Computed values

gaseous SiH3(OAc), name: (acetato)silane / CCSD(T)//ωB97X-D3(BJ) (remark: not checked against measurements) / vertical ionization energy: 10.81 eV / adiabatic ionization energy (the cation is in loosely held pieces): 9.95 eV
Mo/N-terminated β-Mo2N(001) with adsorbed Mo(NH3)Br / optB88-vdW//rev-vdW-DF2 (remark: the same calculation in rev-vdW-DF2 missed its lab check) / formation energy (against Mo(s), HBr(g), NH3(g) and H2(g)): -1.82 eV
rocksalt yttrium monophosphide (space group Fm-3m), structure optimized with r2SCAN / PBEsol + Boltzmann transport with a constant mean free path (remark: not checked against measurements) / transverse orbital magnetoresistance Δρ/ρ (averaged over three axes, with field times mean free path at 100 T nm): 1.7 % / transverse orbital magnetoresistance Δρ/ρ (averaged over three axes, with field times mean free path at 1000 T nm): 87 % / longitudinal orbital magnetoresistance Δρ/ρ (averaged over three axes, with field times mean free path at 100 T nm): 0.13 % / longitudinal orbital magnetoresistance Δρ/ρ (averaged over three axes, with field times mean free path at 1000 T nm): 1.9 %
clean Si(001)-(2×1), reaction SbH3(g) → SbH2* + H* (dissociative adsorption) at neighbouring atoms of two dimers in one row (bare Ge and bare Ge), 2.36 nm² surface cell / r2SCAN+rVV10 / length of the new Sb-Ge bond in the product: 2.64 Å / length of the new H-Ge bond in the product: 1.53 Å
amorphous Ga2O3 (a-Ga2O3), Ga atom (neighbours O at 1.85, 1.86, 1.89 and 1.89 Å; nearest metal Ga at 2.95 Å; 2.96 Å from the defect) at interstitial H (charge 0; as H on metal; nearest metals Ga at 1.8 Å, Ga at 1.9 Å, Ga at 2.4 Å, Ga at 2.9 Å and Ga at 3.0 Å) / HSE06 on r2SCAN geometries (remark: a learned potential made the glass; the structure isn't a minimum in HSE06; this form is never the stable one in HSE06) / net s spin on the atom (in its PAW sphere): 0.002 electrons / net p spin on the atom (in its PAW sphere): 0.003 electrons / net d spin on the atom (in its PAW sphere): 0.002 electrons
In-Ga-Zn oxide (amorphous, 1:3:2 metal atomic ratio), O atom (bonded to 2 Ga and 2 Zn; to 2 Ga and 1 Zn without the defect; 3.83 Å from the defect) at interstitial H (charge -1; as H on metal; nearest metals Ga at 1.6 Å, Zn at 2.0 Å, Ga at 2.6 Å, Ga at 2.9 Å and Ga at 3.0 Å) / r2SCAN (remark: such values missed their lab check; a learned potential made the glass; usually not the lowest form at this charge; the sign means little, as η is near 1) / quadrupole coupling C_Q of ¹⁷O: -3.61 MHz / field-gradient asymmetry η: 0.91
free-standing (0001) film of 12 cation layers cut from layered hexagonal (P63/mmc) AlN, indices in the a, b, c = 3.3, 3.3, 4.1 Å setting, adsorbate-free / LDA on r2SCAN+rVV10 geometries (remark: not checked against measurements) / surface energy (mean of both faces): 1.11 J/m2 / energy relative to the bulk wurtzite (P63mc) phase: 286.0 meV per cation / energy of the crystal that it was cut from relative to the bulk wurtzite (P63mc) phase: 177.8 meV per cation / magnitude of the difference between its faces' vacuum levels: 0.00 eV
Pt(111) substrate with a pseudomorphic Nb coating, film thickness of 2 monolayers / r2SCAN+rVV10 (remark: the slab's magnetism may be an artefact) / work function: 5.08 eV / shortest distance from the first layer to substrate Pt: 2.75 Å / Bader charge per atom of the first layer: 0.52 e / magnitude of the top layer's Hirshfeld spin moment per atom: 0.00 μB / top layer's d-band centre relative to the Fermi level: 0.86 eV
scission of surface-bound CH3NH into surface-bound CH3 and NH on the N/Ti termination of TiN(100) / optB88-vdW//rev-vdW-DF2 (remark: the same calculation in rev-vdW-DF2 missed its lab check) / activation barrier from the adsorbed reactant: 2.39 eV
oxygen vacancy near the a-HfO2/a-InGa3Zn2O8 interface, 6.3 Å into the amorphous InGa3Zn2O8 from interface 2, total charge +2, reaction: H in the O vacancy + H on a nearby anion → the vacancy + H2 / HISS + transition-state theory with a kT/h prefactor (remark: one path at one site in one model; an end point may not be fully relaxed; may include a change elsewhere in the stack; not checked against measurements) / log10 of the zero-point-corrected forward rate per second (at 125 °C): -17.6 / log10 of the zero-point-corrected forward rate per second (at 400 °C): -4.9 / log10 of the zero-point-corrected reverse rate per second (at 125 °C): 9.7 / log10 of the zero-point-corrected reverse rate per second (at 400 °C): 11.2
bare Si(111), with adatoms and rest atoms (2×2), Hf atom (in Cl3Hf; bonded to 3 Cl, and to 2 Si of the surface) of reacted HfCl4 (split into Cl3Hf (on Si) and Cl (on Si)), surface coverage 0.65 nm⁻² / HSE06 ΔSCF on r2SCAN+rVV10 geometries (remark: not checked against measurements; the real surface's full reconstruction is left out; other products may be lower; less sure, as electrons probably drifted into a level that the hole pulls down; less sure for a transition metal in a compound) / core-level Hf 4f7/2 binding-energy shift (relative to Hf bonded to 4 Cl in gaseous HfCl4): -3.40 eV
2H-MoS2 (space group P63/mmc), Ni on Mo's site / r2SCAN+rVV10 with HSE06 band edges (remark: a further charge may be stable; a charge may not be stable; this method missed its lab check) / highest stable charge: 1 e
fluorinated wurtzite ZnO(10-10), with 11.9 F per nm², surface O atom (bonded to 2 Zn, and to Mo of the adsorbate; 1.7 Å below the adsorbate-free surface's top heavy atom) beside reacted MoO2Cl2 (split into ClMoO2 (on F, O and Zn) and Cl (on Zn)), surface coverage 0.75 nm⁻² / HSE06 ΔSCF on r2SCAN+rVV10 geometries (remark: its lab check passed, but had no case like this; the surface is metastable, as it has a lower form; other products may be lower) / core-level O 1s binding energy (from the vacuum level of the adsorbate-free surface, calibrated to one measured line): 538.12 eV / core-level O 1s binding-energy shift (relative to the substrate's own line): 0.88 eV
N vacancy near the Si3N4/Al0.25Ga0.75N interface, polar faces of Al0.25Ga0.75N, 3.3 Å into Al0.25Ga0.75N from interface 2, N-polarity (000-1) face of Al0.25Ga0.75N touching Si3N4, 1 bonds to Al and 3 to Ga / r2SCAN (remark: one site in one model; a metastable level in HSE06; the same calculation in HSE06 missed its lab check) / transition level above valence band of Al0.25Ga0.75N (+2/+1): 0.29 eV / transition level above valence band of Al0.25Ga0.75N (+1/0): 2.60 eV / transition level above valence band of Al0.25Ga0.75N (0/-1): 2.11 eV
Cl-covered Al(100) at a coverage of 6.3 Cl atoms/nm², starting from the clean surface, removal of one surface atom as AlCl2(g), 1.27 nm² surface cell / rev-vdW-DF2//r2SCAN+rVV10 (remark: not checked against measurements; a rebuilt layer, which a real surface needn't reach; an upper bound) / removal energy (at the easiest site found, with any ligands taken from the surface): 2.44 eV
a-In-Ga-O (cation ratio In:Ga = 3:1), In atom (bonded to 5 O; 2.52 Å from the defect) at interstitial H (charge -1; as a hydroxyl; nearest metals In at 2.4 Å, In at 2.5 Å, In at 2.6 Å, Ga at 2.9 Å and In at 2.9 Å) / r2SCAN (remark: not checked against measurements; a learned potential made the glass; it may ionize in a larger cell; metals trap two of the electrons, and in HSE06 such forms are almost never as stable as charge +1; without the cell's charged background, about 0.2 eV higher per unit of positive charge; with the core hole its sign may differ) / initial-state In 1s binding-energy shift (relative to its element's mean in the defect-free film): 0.24 eV / initial-state In 1s binding-energy shift (relative to the same atom without the defect): -0.15 eV
transition state of the gas-phase silylation Co(acac)2 + SiH4 → Co(SiH3)(acac) + Hacac, quartet path; Hacac: acetylacetone (enol), acac: acetylacetonate / ωB97X-D3(BJ) / H-O distance (forming bond): 1.21 Å / H-O Mayer bond order (forming bond): 0.40
bare Rh(111) slab, N atom (bonded to 2 C and Si, and to Rh of the surface; one of 2 alike) of intact adsorbed SiMe2(NMe2)2, surface coverage 1.01 nm⁻² / r2SCAN ΔSCF on r2SCAN+rVV10 geometries (remark: not checked against measurements) / core-level N 1s binding-energy shift (relative to N bonded to 2 C and Si in gaseous SiMe2(NMe2)2, after adding the adsorbate-free surface's work function): 1.13 eV / initial-state part of the N 1s shift (relative to N bonded to 2 C and Si in gaseous SiMe2(NMe2)2, after adding the adsorbate-free surface's work function): 3.64 eV / final-state (screening) part of the N 1s shift (relative to N bonded to 2 C and Si in gaseous SiMe2(NMe2)2, after adding the adsorbate-free surface's work function): -2.51 eV
adsorbed C2H4 on Ir(111) / detailed balance with unit sticking on r2SCAN+rVV10//rev-vdW-DF2 (remark: the same calculation in rev-vdW-DF2 missed its lab check on binding energies) / log10 of the desorption rate constant in s⁻¹ (200 °C): 0.4 / log10 of the desorption rate constant in s⁻¹ (300 °C): 3.2 / log10 of the desorption rate constant in s⁻¹ (400 °C): 5.2
amorphous InGaZnO4 surface at a coverage of 6.9 OH per nm², surface Ga atom (bonded to H and 3 O; 0.9 Å below the adsorbate-free surface's top heavy atom) beside reacted trisilylamine (split into H8NSi3 (on O) and H (on Ga)), surface coverage 0.86 nm⁻² / r2SCAN ΔSCF on r2SCAN+rVV10 geometries (remark: its lab check passed, but had no case like this; one small patch, and a learned potential made the glass; the surface is metastable, as it has a lower form; its calibration, in a metal, may not carry over; other products may be lower) / core-level Ga 2p3/2 binding energy (from the vacuum level of the adsorbate-free surface, calibrated to one measured line): 1121.96 eV
borosilicate glass (BSG) with 4 B atoms per 15 Si atoms (Si30B8O72 cell), reaction B-O + NH3 → B-NH2 + H-O of one molecule with one B-O bond, B–O scission at a site chosen as representative, 1.36 Å bond, target B bound to 3 O, leaving-group O shared by 1 B and 1 Si with a bridging angle of 143° / PBE0-D3(BJ) on r2SCAN+rVV10 geometries (remark: barely checked against measurements; the glass is a bond-switching model; probably about 0.2 eV too low, to judge by coupled cluster on molecules) / transition-state energy (relative to the free gas and the empty glass): 0.78 eV / activation barrier (from the molecule's lowest state beside the bond): 1.60 eV
electron-induced dipolar dissociation of gaseous SeH(NCO) into H⁻ and Se(NCO)⁺ / B2GP-PLYP-D3(BJ)//ωB97X-D3(BJ) (remark: not checked against measurements) / thermochemical threshold energy at 0 K: 11.39 eV
a-In-Ga-O (cation ratio In:Ga = 1:1), O atom (of a hydroxyl; neighbours Ga at 1.90 Å (which has 4 O), In at 2.28 Å (6 O), In at 2.56 Å (7 O); H at 0.979 Å; 0.98 Å from the defect) at interstitial H (charge +1; as a hydroxyl; nearest metals Ga at 2.4 Å, In at 2.7 Å, Ga at 3.0 Å, Ga at 3.0 Å and In at 3.1 Å) / LAK on r2SCAN geometries (remark: such values missed their lab check; a learned potential made the glass; the sign means little, as η is near 1) / quadrupole coupling C_Q of ¹⁷O: -6.24 MHz / field-gradient asymmetry η: 0.91
the gas-phase reaction Rh(iPr-amd)3 + H2 → RhH(iPr-amd)2 + HiPr-amd, iPr-amd: N,N'-diisopropylacetamidinato / PBE0-D3(BJ) / magnitude of the transition state's imaginary frequency: 387 cm-1 / H-H distance in the transition state (breaking bond): 0.765 Å / Rh-N distance in the transition state (breaking bond): 2.872 Å / N-H distance in the transition state (forming bond): 2.069 Å / Rh-H distance in the transition state (forming bond): 2.378 Å
wurtzite GaN (space group P63mc), Zn on Ga's site, charge 0, spin 1/2, about Cs symmetry / r2SCAN on HSE06 geometries / net spin on all the Ga atoms: -0.03 electrons / net spin on all the N atoms: 1.00 electrons / net spin on all the Zn atoms: 0.03 electrons
Mo5 adsorbed on single-layer 1T-PtSe2, lowest total energy among the structures sampled, no cluster-surface reaction / rev-vdW-DF2 (remark: the same calculation in r2SCAN+rVV10 missed its lab check; rests on an intact structure that is metastable against reacting with the surface) / binding energy per atom against isolated adatoms (positive if bound): 1.86 eV / energy to detach one atom as an isolated adatom: 2.86 eV / energy per atom relative to the bulk metal: 2.58 eV / binding energy per atom against free atoms (positive if bound): 4.18 eV / energy to split into adsorbed clusters of 3 and 2 atoms: 3.01 eV
(100) 180° domain wall in tetragonal PbTi0.500Hf0.500O3, single random configuration of 180 sites / r2SCAN+rVV10 (remark: not checked against measurements) / wall energy: 95 mJ/m² / mean barrier for the wall to move one step, held flat: 15 mJ/m²
aminated m-HfO2(001) (initially 3.8 μ-NH2 nm⁻² and 3.8 μ-OH nm⁻²) at an adsorbed HF coverage of 7.6 nm⁻², 1.05 nm² surface cell / r2SCAN+rVV10 (remark: a rebuilt layer, which a real surface needn't reach; the starting surface has a lower form) / highest occupied level of the slab (relative to vacuum): -4.97 eV / lowest unoccupied level of the slab (relative to vacuum): -0.91 eV
molybdenum (Mo) (space group Im-3m), Pd_Mo / PBEsol (remark: this method missed its lab check) / change in formation energy at a hydrostatic volume change of -1.5%: -18 meV / change in formation energy at a hydrostatic volume change of +1.5%: 14 meV / change in formation energy at -2% biaxial strain in the (110) plane: -32 meV / change in formation energy at +2% biaxial strain in the (110) plane: 10 meV / change in formation energy at -1% strain under uniaxial stress along [100]: -12 meV / change in formation energy at +1% strain under uniaxial stress along [100]: -2 meV
Si-terminated fluorite CoSi2(111) roughened by 0.75 monolayer of its own atoms on random lattice sites, mean of 2 samples, cut with its top layer 0.77 Å above the next (Co) layer, 147 Å² surface cell / r2SCAN (remark: not checked against measurements) / fraction of reflected electrons that keep their in-plane wavevector: 0.36 / fraction of electrons reflected into another band: 0.57
dissociation step [Ni(C5H7O2)(H2O)4]⁺ = [Ni(C5H7O2)(OH)(H2O)3] + H⁺ (aqueous), ligand, in any protonation state: acetylacetonate / ωB97M-V/C-PCM//B3LYP-D4 with no outer waters and a literature proton hydration energy (remark: the same calculation in ωB97M-V/SMD missed its lab check) / pKa at 25 °C: 12.5
W(110) (clean surface), reaction [I]* + HfCp(NMe2)3 → NMe2* + [I]Hf(C5H5)(NMe2)2 (HfCp(NMe2)3 = (cyclopentadienyl)tris(dimethylamido)hafnium) at a full inhibitor layer of iodoethane (bound by EtI → C2H4* + I* + ½ H2; 2.7 per nm²), surface cell area 1.48 nm², p = 10 Pa / transition-state theory on r2SCAN+rVV10 (remark: not checked against measurements; with estimated vibrations) / log10 of the net rate per site in s⁻¹, ignoring competing reactions (150 °C): -18.8 / log10 of the net rate per site in s⁻¹, ignoring competing reactions (250 °C): -16.6 / log10 of the net rate per site in s⁻¹, ignoring competing reactions (350 °C): -15.0